When Li$_{2}$CuNpS$_{4}$ (space group P2/m) is calculated with r2SCAN meta-GGA, the Cu spin moment magnitude (with SOC) is 0.35 μB, the Np spin moment magnitude (with SOC) is 2.65 μB and the S spin moment magnitude (with SOC) is 0.12 μB. When BaCuVTe$_{3}$ (space group Cmcm) is calculated with r2SCAN+rVV10, the V spin moment magnitude (with SOC) is 2.33 μB and the net spin moment with SOC is 2.16 μB per formula unit. We ran r2SCAN+U+rVV10 on Rb$_{2}$KCrI$_{6}$ (space group R$\bar{3}$) and found that its Cr spin moment magnitude (with SOC) is 3.20 μB and its net spin moment with SOC is 3.03 μB per formula unit. When LiAg$_{2}$NpSe$_{4}$ (space group P2/m) is calculated with r2SCAN meta-GGA, the Np spin moment magnitude (with SOC) is 2.74 μB, the Se spin moment magnitude (with SOC) is 0.14 μB and the net spin moment with SOC is 2.16 μB per formula unit.